## amorphous In-Ga-Zn oxide (In:Ga:Zn = 5:1:6), Zn atom (neighbours O at 1.95, 1.96, 1.99 and 2.00 Å; nearest metal Zn at 3.04 Å; 2.65 Å from the defect) at interstitial H (charge 0; as H on metal; nearest metals Ga at 1.8 Å, Zn at 2.6 Å, Zn at 2.7 Å, Ga at 2.7 Å and In at 3.1 Å)
HSE06 on r2SCAN geometries results
remark: a learned potential made the glass; the isotropic part lacks core polarization; this form is never the stable one in HSE06
isotropic HFCC of ⁶⁷Zn: -6.7 MHz
⁶⁷Zn hyperfine principal value (smallest in magnitude): -6.4 MHz
⁶⁷Zn HFC tensor principal value of intermediate magnitude: -6.8 MHz
⁶⁷Zn HFC tensor principal value of greatest magnitude: -7.0 MHz

## amorphous In-Ga-Zn oxide (In:Ga:Zn = 2:1:2), Zn atom (neighbours O at 1.98, 2.01, 2.06 and 2.11 Å; nearest metal In at 2.97 Å; 2.02 Å from the defect) at an O vacancy (charge +1; the missing O was bonded to 2 Ga and 1 Zn; nearest metals Ga at 1.7 Å, Zn at 2.0 Å, Ga at 2.3 Å, Zn at 3.0 Å and In at 3.1 Å)
r2SCAN results
remark: not checked against measurements; a learned potential made the glass; it may ionize in a larger cell; the isotropic part lacks core polarization; this form is never the stable one in HSE06
isotropic HFCC of ⁶⁷Zn: 21.3 MHz
⁶⁷Zn hyperfine principal value (smallest in magnitude): 17.5 MHz
⁶⁷Zn HFC tensor principal value of intermediate magnitude: 19.0 MHz
⁶⁷Zn HFC tensor principal value of greatest magnitude: 27.4 MHz

## underdense amorphous InGaZnO4 of density 5.24 g/cm³, Zn atom (neighbours O at 1.88, 1.96 and 2.00 Å; nearest metal In at 3.02 Å; 2.09 Å from the defect) at an O vacancy (charge +1; the missing O was bonded to 1 In and 2 Zn; nearest metals Zn at 2.1 Å, Zn at 2.2 Å, In at 2.2 Å, Zn at 3.5 Å and In at 5.0 Å)
r2SCAN results
remark: not checked against measurements; a learned potential made the glass; the isotropic part lacks core polarization; this form is never the stable one in HSE06
isotropic HFCC of ⁶⁷Zn: 28.4 MHz
⁶⁷Zn hyperfine principal value (smallest in magnitude): 23.9 MHz
⁶⁷Zn HFC tensor principal value of intermediate magnitude: 28.2 MHz
⁶⁷Zn HFC tensor principal value of greatest magnitude: 33.0 MHz

## amorphous Ga-Zn oxide (Ga:Zn = 1:5), Zn atom (neighbours O at 1.89, 1.93, 1.94 and 2.02 Å; nearest metal Ga at 2.95 Å; 3.18 Å from the defect) at an O vacancy (charge +1; the missing O was bonded to 2 Ga and 1 Zn; nearest metals Ga at 1.4 Å, Ga at 1.7 Å, Zn at 2.6 Å, Zn at 3.1 Å and Zn at 3.2 Å)
HSE06 on r2SCAN geometries results
remark: not checked against measurements; a learned potential made the glass; the structure isn't a minimum in HSE06; the isotropic part lacks core polarization; this form is never the stable one in HSE06
isotropic HFCC of ⁶⁷Zn: -4.4 MHz
⁶⁷Zn hyperfine principal value (smallest in magnitude): -4.2 MHz
⁶⁷Zn HFC tensor principal value of intermediate magnitude: -4.4 MHz
⁶⁷Zn HFC tensor principal value of greatest magnitude: -4.5 MHz

## In-Ga-Zn oxide (amorphous, 1:3:6 metal atomic ratio), Zn atom (neighbours O at 1.91, 1.98, 2.00 and 2.09 Å; nearest metal Ga at 2.76 Å; 3.48 Å from the defect) at interstitial H (charge 0; as H on metal; nearest metals Zn at 1.8 Å, Zn at 1.8 Å, Ga at 2.4 Å, Ga at 2.7 Å and Zn at 3.0 Å)
HSE06 on r2SCAN geometries results
remark: a learned potential made the glass; the structure isn't a minimum in HSE06; the isotropic part lacks core polarization; this form is never the stable one in HSE06
isotropic HFCC of ⁶⁷Zn: -4.9 MHz
⁶⁷Zn hyperfine principal value (smallest in magnitude): -4.2 MHz
⁶⁷Zn HFC tensor principal value of intermediate magnitude: -4.9 MHz
⁶⁷Zn HFC tensor principal value of greatest magnitude: -5.5 MHz

## In-Ga-Zn oxide (amorphous, 2:1:3 metal atomic ratio), Zn atom (neighbours O at 1.99, 2.00, 2.07, 2.12 and 2.16 Å; nearest metal Zn at 3.03 Å; 4.48 Å from the defect) at interstitial H (charge 0; as H on metal; nearest metals Zn at 1.7 Å, Zn at 1.7 Å, Zn at 2.6 Å, Zn at 2.8 Å and Zn at 3.1 Å)
HSE06 on r2SCAN geometries results
remark: a learned potential made the glass; the isotropic part lacks core polarization; this form is never the stable one in HSE06
isotropic HFCC of ⁶⁷Zn: -11.3 MHz
⁶⁷Zn hyperfine principal value (smallest in magnitude): -10.3 MHz
⁶⁷Zn HFC tensor principal value of intermediate magnitude: -10.6 MHz
⁶⁷Zn HFC tensor principal value of greatest magnitude: -13.0 MHz

## In-Ga-Zn oxide (amorphous, 1:3:2 metal atomic ratio), Zn atom (neighbours O at 1.91, 1.93, 1.93 and 2.04 Å; nearest metal Zn at 2.90 Å; 3.13 Å from the defect) at interstitial H (charge 0; as H on metal; nearest metals Zn at 1.8 Å, Ga at 1.9 Å, Ga at 2.8 Å, Ga at 2.8 Å and Zn at 3.1 Å)
HSE06 on r2SCAN geometries results
remark: a learned potential made the glass; the isotropic part lacks core polarization; this form is never the stable one in HSE06
isotropic HFCC of ⁶⁷Zn: -11.0 MHz
⁶⁷Zn hyperfine principal value (smallest in magnitude): -9.2 MHz
⁶⁷Zn HFC tensor principal value of intermediate magnitude: -10.2 MHz
⁶⁷Zn HFC tensor principal value of greatest magnitude: -13.5 MHz

## amorphous In-Ga-Zn oxide (In:Ga:Zn = 1:1:4), Zn atom (neighbours O at 1.93, 1.95, 2.01 and 2.19 Å; nearest metal Zn at 2.70 Å; 2.62 Å from the defect) at interstitial H (charge 0; as H on metal; nearest metals Zn at 1.8 Å, Zn at 2.0 Å, In at 2.4 Å, Zn at 2.6 Å and In at 3.0 Å)
HSE06 on r2SCAN geometries results
remark: a learned potential made the glass; the structure isn't a minimum in HSE06; the isotropic part lacks core polarization; this form is never the stable one in HSE06
isotropic HFCC of ⁶⁷Zn: -12.6 MHz
⁶⁷Zn hyperfine principal value (smallest in magnitude): -12.2 MHz
⁶⁷Zn HFC tensor principal value of intermediate magnitude: -12.7 MHz
⁶⁷Zn HFC tensor principal value of greatest magnitude: -13.0 MHz